DFT results

As₆Nb₅Ta (P6̄m2, No. 187), neutral niobium monovacancy (site 2 of 3), supercell size: 36 atoms, reference: pure elements
functional: PBEsol
ΔE_f: 4.08 eV